Calculated properties

With PBE+D3(BJ), we obtain for ordered Ba0.25Ca0.75O in C2/m, no. 12 (-0.75% (010) biaxial strain) a cell volume per atom of 16 Å^3/atom.

With PBE+D3(BJ), we obtain for BrI2PbRb in Pmmm, no. 47 a cell volume per atom of 42 Å^3/atom.

With PBE+U, we obtain for BiCo3F12 in Im-3m a cell volume per atom of 16 Å^3/atom.

With GGA-PBE, we obtain for Ta2Nb2C2TeS in Pmm2 (+3% uniaxial strain along [010]) a cell volume per atom of 15 Å^3/atom.